First-principles data

According to PBEsol on HSE06 geometries, the point defect Ni$_{Si}$ in zinc blende Si$_{0.5}$Ge$_{0.5}$ [F$\bar{4}$3m, cubic] (an ordered alloy, charge -1, spin 1/2, about Cs symmetry, nucleus: Ni with 4 Ge at 2.29 to 2.35 Å, part of the defect and with the most spin) (remark: transition-metal guests' couplings missed their lab check; not the lowest state that a search found; not HSE06's ground state; much of the isotropic part may be the PAW potential's error; the orbital term is left out, and may be large) has an isotropic component of the nickel-61 hyperfine tensor of 7.39 MHz.
At the RPBE on r²SCAN geometries level, Y on Si's site in WSi2 [I4/mmm] (rich limits set by the pure elements or spontaneous vacancies, ignoring other compounds) (remark: not checked against measurements; may not be converged with the cell's size) shows a heat of solution of bulk yttrium at the W-rich limit of 2.87 eV and a heat of solution of bulk yttrium at the Si-rich limit of 3.32 eV.
According to rev-vdW-DF2, Zn(C$_2$H$_5$)$_2$F* dissociation to Zn(C$_2$H$_5$)$_2$* + F* at the (110) surface of tungsten (remark: this method puts whole depositions too far uphill; an adsorbate has partly split) has an energy change of the surface reaction, each species adsorbed on its own of -0.20 eV.
According to r²SCAN, the Te$_{Si}$–Se$_{Si}$ pair in silicon (Si) (net spin 1 μB at charge +1 and 0 μB at charge 0) (remark: depends on the cell's size) has a mass-weighted structural difference ΔQ = (Σ m$_i$ ΔR_i²)^½ between charge states +1 and 0 of 0.70 amu^½ Å and a largest atom displacement on changing charge state, +1/0 of 0.05 angstrom.
At the LAK on r²SCAN geometries level, an In atom (bonded to 5 O; to 6 O without the defect; 2.11 Å from the defect) at an O vacancy (charge 0; the missing O was bonded to 2 In, 1 Ga and 1 Zn; nearest metals Zn at 1.7 Å, In at 2.1 Å, In at 2.1 Å, Ga at 2.5 Å and In at 3.3 Å) in amorphous oxide with a metal composition of In:Ga:Zn = 1:2:1 (remark: such values missed their lab check, which had only other elements; a learned potential made the glass) shows an indium-115 quadrupolar coupling C_Q of 195 MHz.
At the r²SCAN level, H interstitial near the interface of a-SiO$_2$ and the ($\bar{2}$01) face of β-phase Ga$_2$O$_3$ (5.2 Å into the β-Ga2O3 from interface 2, bonded to 1 O at charge +1, bonded to 2 Ga at charge -1, Fermi level at the VBM of β-Ga2O3, against H2 molecules) (remark: one site in one model; its depth differs with its charge; not checked against measurements) shows an E^f (q = +1) of -1.92 eV.
At the HSE level, the point defect Ru$_{Mg}$ in magnesium aluminum oxide spinel [Fd$\bar{3}$m, cubic] (with the pure elements as reservoirs) (remark: a hybrid suits this metal reservoir poorly; not checked against measurements) shows a ΔE$_f$(q = -1) with the Fermi energy at the VBM of 12.23 eV.
According to transition-state theory on HSE06-D3(BJ)//r²SCAN+rVV10 with a ωB97M-V cluster correction, the etch step (*N)2(*NH)SiF + HF(g) → (*N)2SiF2···*NH2 (HF adding across the Si-N back bond (to *NH); biaxially strained by +2%) on β-Si$_3$N$_4$(0001) surface with 6.0 NH$_2$ groups and 6.0 NH groups per nm² (1.56 nm² cell) (remark: r2SCAN+rVV10 missed its lab check on barriers; a higher saddle may lie on the way) has a common logarithm of the rate coefficient in s⁻¹ for crossing the barrier from the adsorbed state at 25 °C of -11.8, a common logarithm of the rate coefficient in s⁻¹ for crossing the barrier from the adsorbed state at 250 °C of -1.4 and a common logarithm of the rate coefficient in s⁻¹ for crossing the barrier from the adsorbed state at 600 °C of 4.1.
At the optB88-vdW//rev-vdW-DF2 level, the HCOO adsorbate on Mo(110) precovered with acetylacetonate (acac) at an areal density of 2.3 nm⁻² (1.75 nm² cell, acac: acetylacetonate) (remark: the same calculation in rev-vdW-DF2 missed its lab check on clean surfaces; the layer has a lower arrangement that the search missed) shows a formation energy relative to H$_2$O(g), CH$_4$(g) and H$_2$(g) of 0.30 eV.
At the r²SCAN+rVV10 level, the band of the Si-O stretch of OH bonded to Si (mixed with the bend of OH bonded to Ga and In; bend of OH bonded to two Zn; one mode per cell) at the reacting site after the step O-SiH3* + H2O → O-SiH2(OH)* + H2 (earlier: SiH3(NiPr2) binds at O-H and loses NiPr2 as HNiPr2) on amorphous InGaZnO4 with 6.9 OH per nm² (1.2 nm² cell) (remark: not checked against measurements; one small patch, and a learned potential made the glass; the product may have lower forms) shows a per-cell infrared absorption intensity for light polarized normal to the surface of 4.7 km/mol.
At the GGA-PBEsol level, the point defect Au$_{Ga}$ in gallium(III) nitride (GaN) (charge -2) (remark: from a small supercell, whose images affect the defect strongly) shows an Au-N bond length (2 nearest N atoms) of 2.14 angstrom and an Au–N distance (3rd to 4th nearest N atoms) of 2.35 angstrom.
According to B3LYP-D4/C-PCM, the transition state in the aqueous cleavage of the Mo-O bond of MoO2(OH)-OMoO2OH (a cluster model of MoO3) by water (4 further explicit waters, in pure water, hydrolysis; at this point: Mo-O breaks) has a Mo–O_LG distance (LG: leaving group) of 3.027 angstrom and an absolute value of the imaginary frequency of 50 cm^-1.
According to BEEF-vdW on rescaled rev-vdW-DF2 geometries, a single Pd-for-Rh substitution 0.2 Å under the mixed Al–Rh termination of RhAl(110) (remark: the same calculation in rev-vdW-DF2 missed its lab check on pure metals) has a substitutional formation energy E$_{form}$ (Pd supplied by solid palladium, Rh removed to solid rhodium) of 0.02 eV and a solute segregation energy (zero at the corresponding site 4.3 Å deep, negative where this site is more stable) of -0.64 eV.
At the LAK on r²SCAN geometries level, a Ga atom (bonded to 4 O; 3.09 Å from the defect) at an O vacancy (charge +2; the missing O was bonded to 3 Ga; nearest metals Ga at 2.3 Å, Ga at 2.4 Å, Ga at 2.7 Å, Zn at 2.9 Å and Ga at 3.1 Å) in amorphous Ga-Zn oxide (Ga:Zn = 2:1) (remark: such values missed their lab check; a learned potential made the glass; includes a lasting rearrangement of the glass) shows a quadrupole interaction constant C_Q of the ⁷¹Ga nucleus of 15.0 MHz.
At the LC-ωPBE-D3(BJ)/SMD//B3LYP-D4 level, the aqueous cleavage of the Ga-N bond of GaF2(H2O)-NHGa(OH)2(H2O) (a cluster model of GaN) by HF with H3O⁺ (3 further explicit waters, etchant at 1 mol/L, its parts already together, a path on which the metal first binds the new group) (remark: this method missed its lab check; the change with temperature is unreliable; the metal has fewer neighbors than in many solids, so may react far more easily than its film; the metal may hold too few waters; ωB97M-V's barriers on metals are below measured ones; forms with a further bridge, which can be much lower, were left out) shows a lg(k/s⁻¹) per bond from Eyring theory at 80 °C and c(preassociated etchant) = 1 mol/L of 3.1.
At the r²SCAN+rVV10 level, the reaction O(g) → O(surface) on O-adsorbed Ir(100) (θ = 6.8 O/nm², initially adsorbate-free surface) (1.18 nm² cell) (remark: this method missed its lab check) shows an integral reaction energy at this coverage, averaged from zero coverage of -5.04 eV.
According to PBE0-D3(BJ)//ωB97X-D3(BJ), the reactant complex of the gas-phase oxidative addition MoHCp(CO)2 + N2H4 → MoH(NH2)2Cp(CO)2 (singlet) (remark: not checked against measurements) has an enthalpy change from the free reactants at 298 K of -145.0 kJ mol⁻¹.
At the RPBE level, F$_2$/Al(111), clean surface (coverage 0.91 per nm², reacted: split into 2 × F (on Al), 1 F-F bond opened) shows a closest bonding distance of adsorbate F to surface Al of 1.71 angstrom.
According to B3LYP-D4/C-PCM with no outer waters, aqueous [TiCl2(OH)2(H2O)2]⁻ (distorted octahedral, doublet) has a shortest bond distance d(Ti–Cl) of 2.497 angstrom, a longest Ti–Cl bond length of 2.512 angstrom, a minimum Ti–OH bond distance of 1.880 angstrom, a maximum Ti–O bond length to a hydroxide ligand of 1.945 angstrom, a shortest Ti–O$_w$ bond distance of 2.320 angstrom and a maximum Ti–O distance to coordinated water of 2.331 angstrom.
According to PBEsol on HSE06 geometries, Al on Zr's site next to Ta on Hf's site in HfZrO4 [Pc] (polar orthorhombic phase, Hf and Zr in alternate (001) planes, charge +1, spin 1/2, about C1 symmetry, nucleus: Hf with 7 O at 2.01 to 2.32 Å, 2.32 Å from the atom with the most spin) (remark: hardly checked against measurements for such a metal; a lower, rearranged state exists; the isotropic part lacks core polarization) has a ¹⁷⁷Hf Fermi contact hyperfine interaction of -8.94 MHz and a dipolar ¹⁷⁷Hf hyperfine coupling constant T (A∥ = a$_{iso}$ + 2T) of -0.16 MHz.
At the HISS level, Co on Ti's site in anatase TiO2 [I41/amd] (net spin 3 μB at charge +2 and 2 μB at charge +1, in a metastable form at charge +2) (remark: the same atoms are lower as another defect; such values missed their lab check) shows a free-to-bound emission linewidth at 0 K (electron capture in charge state +2) of 0.57 eV.
At the r²SCAN level, Zn hopping between interstitial positions in hexagonal niobium mononitride (NbN) [P$\bar{6}$m2, hexagonal] shows a Bader charge on Zn at the saddle point of 0.41 e, a local magnetic moment on Zn in the transition state of 0 μB, a relaxation volume at the saddle point of 23.4 Å^3, a shortest Zn–N separation in the transition-state geometry of 1.85 angstrom and a shortest Zn–Nb separation in the transition-state geometry of 2.27 angstrom.
According to HSE06-D3(BJ)//r²SCAN+rVV10, the reaction Pd* + 2 Cl* + N2H4(g) → Pd vacancy + PdCl2(N2H4)(g) at a top Pd atom (originally bonded to 4 Cl) on α-PdCl$_2$ (110) (1.55 nm² cell) (remark: not checked against measurements) has an overall energy of reaction per atom etched of 3.58 eV.
According to RPBE on r²SCAN geometries, the point defect Be$_{i}$ in trigonal tungsten semicarbide (W$_2$C) [P$\bar{3}$1m, trigonal] (remark: not checked against measurements) has a solution energy of Be relative to bulk Be of 1.68 eV.